| Crystal | System | Theory | Remark | Result |
|---|---|---|---|---|
| Pca21-phase HfO₂ doped with 12.5% Gd and 6.25% Ge (cation-site basis) and containing 3.12% compensating O vacancies (O-site basis) | 0 GPa, Hf₂₆Gd₄Ge₂O₆₂ quasirandom supercell, single configuration | r²SCAN+rVV10 | not checked against measurements | B_VRH 201 GPa; Hill shear modulus, GH 87 GPa |
| the gas-phase dissociative electron attachment e⁻ + Rh(EtCp)(C2H4) → Rh(EtCp)⁻ + C2H4 | - | B2GP-PLYP-D3(BJ)//ωB97X-D3(BJ) | not checked against measurements | minimum energy thermochemically required for the reaction at 0 K 1.64 eV |
| shorted BaTiO₃ FeCAP (P4mm phase, (001) orientation) with VO₂-terminated SrVO₃(001) on both sides | 17 cation planes thick, ending in BaO, cubic perovskite SrVO3 strained to fit the film, abrupt single-domain model, at the interface that the polarization points toward | r²SCAN+rVV10 | not checked against measurements | distance between the film's outermost cation plane and the first electrode plane 1.97 Å; first-layer buckling of the electrode 0.00 Å; Bader charge summed over the near half of the electrode, per interface area -1.26 e/nm²; average net Bader charge of the outermost O in the film -1.26 e; maximum height of the film's O atoms above its outermost cation plane -0.05 Å |
| amorphous MoO₃, OH coverage 4.1 nm⁻² (native MoOx model) | reaction O-H* + Hf(OtBu)4 → O-Hf(OtBu)3* + tBuOH (Hf(OtBu)4 = tetrakis(tert-butoxo)hafnium), 1.46 nm² periodic slab model | r²SCAN+rVV10 | not checked against measurements; one patch of a glass that a learned potential made | reaction energy from the separated reactants to the adsorbed products -1.95 eV |
| Hf₀.₅Zr₀.₅O₂:Sn (Pca2₁, Sn on 6.25% of cation sites) | 0 GPa, Hf₁₅Zr₁₅Sn₂O₆₄ quasirandom supercell, single configuration | HSE06 on r²SCAN+rVV10 geometries | not checked against measurements | calculated bandgap (counting any defect levels) 5.41 eV |
| c-boron nitride | interstitial Cu, 1×10²⁰ cm⁻³ of defects in the -1 charge state, neglecting phonon-carrier scattering | HSE06 (partly with r²SCAN force constants) + T-matrix and Boltzmann transport | the same calculation in r2SCAN missed its lab check on dopants that give free carriers; the defect's scattering is probably a little low; from a small supercell, whose images affect the defect strongly | κL (300 K, boundary MFP 20 nm) 50.5 W/mK; κL (300 K, boundary MFP 100 nm) 105 W/mK; κL (300 K, boundary MFP 1000 nm) 159 W/mK |
| amorphous phase of AlN | one He atom, in one cell's bottleneck window, ringed by 4 aluminum and 4 nitrogen atoms, centered 1.82 Å from the nearest atom of the unperturbed matrix, closest approach 1.96 Å between helium and aluminum | rev-vdW-DF2 on r²SCAN+rVV10 geometries | not checked against measurements; a learned potential made the glass | bottleneck energy of the easiest permeation path through the glass, relative to the permeant in vacuum 2.45 eV; Ea for diffusion (highest transition state on the easiest route through the glass vs. the most stable site) 1.76 eV |
| gallium mononitride | interstitial Na | r²SCAN | - | d_min(Na–N), q = +1 2.12 Å |